Calculated properties

Crystal; Symmetry; System; Theory; Remark; Result
adsorbate-free rutile GeO2(110); -; etch step PF3(g) → F (on 1 Ge) + PF2 (on 1 O) (PF3 breaking its P-F bond), in-plane cell area of 1.07 nm²; r2SCAN+rVV10; "sensitive to the slab's thickness; charges from the smooth valence density"; "Bader charge of the reacting Ge atom at the transition state 2.59 e; Bader charge of the reacting O atom at the transition state -1.25 e; Bader charge of the reacting P atom at the transition state 2.25 e; Bader charge of the reacting F atom at the transition state -0.72 e"
gaseous InMe2(NCO); -; name: (isocyanato)dimethylindium; binary-encounter-Bethe (BEB) theory on G0W0 levels//ωB97X-D3(BJ); not checked against measurements; "total electron-impact ionization cross section at 10 eV 0.0139 Å²; total electron-impact ionization cross section at 12 eV 0.532 Å²; total electron-impact ionization cross section at 15 eV 1.78 Å²; total electron-impact ionization cross section at 20 eV 5.06 Å²; total electron-impact ionization cross section at 30 eV 9.82 Å²; total electron-impact ionization cross section at 50 eV 14.1 Å²"
HfB2; P6/mmm, No. 191; Mo in solid solution, chemical potentials bounded by the elemental phases or spontaneous vacancy formation, competing compounds not considered; optB86b-vdW on r2SCAN geometries; "the same calculation in r2SCAN missed its lab check; may not be converged with the cell's size; this route is in doubt"; "equilibrium activation energy of diffusion by Hf vacancies, from its most stable site (Hf-rich) 10.81 eV; equilibrium activation energy of diffusion by Hf vacancies, from its most stable site (B-rich) 7.69 eV"
clean (100) surface of tungsten; -; one impact of a neutral 8 eV He atom, projectile launched perpendicular to the surface, aimed to miss top-layer tungsten by 1.87 Å and tungsten 1.5 Å deep by 0.60 Å, 0 K substrate, depths taken from the highest host atom, negative above it; r2SCAN molecular dynamics; one trajectory, not a mean; kinetic energy of the slab (at 98.8 fs) 0.22 eV
MoSi2; I4/mmm, No. 139; La diffusing by the vacancy mechanism, replacing silicon, with a silicon-site vacancy as its partner; PBEsol on r2SCAN geometries; "not checked against measurements; activation energies built on it missed their lab check"; "migration barrier (within the (001) plane) 1.89 eV; upper bound on the migration barrier (in all three dimensions) 2.93 eV; top of the highest hop in which the guest moves (above the lowest guest-vacancy pair) 0.11 eV"
4-atom Mn cluster on a free-standing MoS2 monolayer with 1/16 of the top-layer S atoms removed; -; most stable cluster geometry obtained, surface reaction not included; HSE06+D3(BJ)//r2SCAN+rVV10; "the same calculation in r2SCAN+rVV10 missed its lab check; its magnetic state differs between methods; the flat form isn't level"; binding energy per atom against free atoms (positive if bound) 2.13 eV
silicon-rich a-SiN:H ([H] = 13 at.%, cell composition Si52N56H16); -; reaction Si-N + HCl → Si-Cl + H-N of one molecule with one Si-N bond, one typical site, r(Si–N) = 1.75 Å, CN of attacked Si = 1 H + 3 N, CN of leaving N = 3 Si, θ(Si–N–Si) = 108°, 133° from the reacting bond; rev-vdW-DF2 on r2SCAN+rVV10 geometries; "the same calculation in r2SCAN+rVV10 missed its lab check on reaction energies; the glass is a bond-switching model"; reaction energy (from the free gas and the empty glass, negative if favourable) 0.19 eV
product complex of the gas-phase abstraction Ru(MeCp)2 + O → Ru(cyclo[C(CH2)CHCHCHCH])(MeCp) + OH; -; 2S+1 = 3; ωB97X-D3(BJ); -; "entropy at 298 K and 1 bar relative to the separated reactants -96.0 J/(mol K); Ru-O distance (additional bond between the two reactants) 1.92 Å; Ru-O Mayer bond order (additional bond between the two reactants) 0.92; total Hirshfeld charge on the first reactant's atoms 0.41 e; net spin population on the first reactant's atoms 1.81"
EtCp adsorbed on Al-terminated Ni2Al3(10-11); -; -; RPBE//rev-vdW-DF2; the same calculation in rev-vdW-DF2 missed its lab check; formation energy (against CH4(g) and H2(g)) 7.31 eV
F-43m BP host with tin incorporated at 1.56% of the boron lattice positions (6.7×10²⁰ cm⁻³); -; periodic charge-neutral doping, pristine r2SCAN lattice constants, SOC not included; TASK on r2SCAN geometries; the same calculation in HSE06 missed its lab check; "calculated change in the band gap (undoped host with as many electrons in jellium) -0.010 eV; optical effective mass (undoped host with as many electrons in jellium) 0.352 m_e; unscreened plasma energy (undoped host with as many electrons in jellium) 1.62 eV"
diamond-cubic Ge; Fd-3m; interstitial P, charge -1, no free-carrier scattering, 1e20 defects/cm³; HSE06 (partly with r2SCAN force constants) + T-matrix and Boltzmann transport; "the same calculation in r2SCAN missed its lab check on dopants that give free carriers; rough, as its electronic state depends on the k-points; rough, as an atom is too loosely held to be harmonic"; "lattice thermal conductivity at 300 K (free paths limited by boundaries to 20 nm) 6.57 W/(m K); lattice thermal conductivity at 300 K (free paths limited by boundaries to 100 nm) 12.1 W/(m K); lattice thermal conductivity at 300 K (free paths limited by boundaries to 1000 nm) 20.0 W/(m K)"
alpha-Al2O3; -; Mn_Al center, charge 0, spin 2, about C1 symmetry, nucleus: O with 3 Al at 1.83 to 1.96 Å and 1 Mn at 2.08 Å, 2.08 Å from the atom with the most spin; HSE06; -; net p spin on the atom (in its PAW sphere) 0.033 electrons